compound & space group & system & theory & remark & result \\
\hline
Ni2Al3 & P-3m1 & P trapped at a vacancy of Al, the lowest of the inequivalent Al sites, P next to 5 Ni and 6 Al, including the vacancy's formation, P taken from PH3 with release of H2, removed Al referred to the pure element & r2SCAN meta-GGA & not checked against measurements & energy of solution ΔE$_{sol}$ (ZPE not included) 0.49 eV; solution energy E$_{sol}$ including zero-point energy 0.29 eV \\
a 5-atom Ta cluster on bare RuAl(110) & - & lowest form found, unreacted with the surface & r2SCAN+rVV10 & this method missed its lab check; the program warned about an electronic state; the slab's magnetism may be an artefact & energy gain per atom on clustering of isolated adatoms (positive if clustering is favourable) 0.03 eV; E$_{detach}$ (one atom to an isolated adatom) 0.33 eV; energy per atom above the bulk-metal reference 0.73 eV; binding energy per atom relative to free atoms (positive = bound) 7.57 eV; dissociation energy into adsorbed 3-atom and 2-atom clusters 0.94 eV \\
hydroxylated monoclinic HfO2(-111), with 2.3 terminal OH and 2.3 bridging OH per nm² & - & surface O atom (bonded to Hf, and to Sb of the adsorbate; accepting an H bond from O; level with the adsorbate-free surface's top heavy atom) beside the adsorbed product of the step O-H* + Sb(NMe2)3 → O-Sb(NMe2)2* + HNMe2, coverage 0.76 per nm² & r2SCAN ΔSCF on r2SCAN+rVV10 geometries & its lab check passed, but had no case like this; the product may have lower forms; less sure, as electrons probably drifted into a level that the hole pulls down & O 1s BE (vs. E$_{vac}$ of the adsorbate-free surface, one-point calibration to experiment) 535.43 eV; O 1s binding energy shift relative to the substrate peak 0.22 eV; final-state (screening) contribution to the O 1s binding energy shift from the substrate line 0.07 eV \\
ZrO$_{2}$:(Mg,Mo) in the polar Pca2₁ phase, on 3.12% and 3.12% of cation sites respectively & - & stress-free, one quasi-random Zr30MgMoO64 cell, uniform polarization reversal with oxygen crossing the cation planes, through Pbcm & r2SCAN meta-GGA & not checked against measurements & transition-state energy for polarization switching, relative to the initial polar state 138.2 meV per formula unit; energy of the switched state relative to the initial state, with the dopant sites unchanged -1.9 meV per formula unit; P$_{s}$ along c (ΔP/2) 70.8 μC cm⁻² \\
amorphous In-Zn-O with In:Zn = 1:3 & - & nearest metal to an H on metal at interstitial H (charge -1) & r2SCAN ΔSCF & not checked against measurements; a learned potential made the glass; without the cell's charged background, about 0.2 eV higher per unit of positive charge; some sites may ionize in a larger cell; some sites aren't minima in HSE06; some sites include a lasting rearrangement of the glass; most sites probably have a lower form & ΔE$_{B}$(Zn 2p) relative to the Zn average in the defect-free film (mean of 26 sites where the atom is Zn) 0.09 eV; lowest Zn 2p binding energy shift among 26 Zn sites with respect to the Zn average in the defect-free film -0.73 eV; maximum ΔE$_{B}$(Zn 2p) over 26 Zn-occupied sites, referenced to the mean for Zn in the defect-free film 0.36 eV; relative Zn 2p binding energy (Zn mean in the defect-free film set to zero), mean across the 20 sites with 3 O + 1 H coordination 0.17 eV; relative Zn 2p binding energy (Zn mean in the defect-free film set to zero), mean across the 5 sites with 4 O + 1 H coordination -0.18 eV \\
reaction of the F⁻ anion with the silicon nitride model compound SiF$_{3}$-NHSiH$_{3}$ to break the Si–N bond under aqueous conditions & - & 4 further explicit waters, etchant at 1 mol/L, associative path & r2SCAN-D4/SMD//B3LYP-D4 & this method missed its lab check; the change with temperature is unreliable; ωB97M-V's Si-N barriers are far below those from measured etch rates & log10 of the Eyring rate constant per bond (s⁻¹) at 80 °C and 1 M etchant 7.8 \\
atomic I adsorbed on Al-terminated θ-CuAl2(001) precovered with 6.8 CH3 per nm² & - & 1.46 nm² cell & rev-vdW-DF2 & the surface itself rearranges; the layer rearranges into a higher form than its reference, and a lower one may exist & Bader net charge Q$_{ads}$ -0.63 e; work-function difference between the surface with and without the adsorbate 0.00 eV; upper end of the adsorbate's harmonic vibrational spectrum 98 cm-1 \\
wurtzite Al$_{0.67}$Sc$_{0.33}$N(0001) capacitor with short-circuited Mo(110) electrodes & - & 8 cation planes thick, ordered alloy with zigzag chains of the rarer cation, bcc Mo strained to fit the film, single domain, with Si in place of all the outermost cations at its top interface, polarized toward the top interface, at the interface that the polarization points toward & r2SCAN+rVV10 & not checked against measurements; the film reconstructed here & number of contacts per unit area between film Si and electrode Mo atoms 26.5 per nm²; shortest Si(film)–Mo(electrode) distance 2.45 Å; average Si(film)–Mo(electrode) bond length 2.70 Å; number of contacts per unit area between film N and electrode Mo atoms 1.2 per nm²; shortest N(film)–Mo(electrode) distance 2.62 Å; average N(film)–Mo(electrode) bond length 2.62 Å \\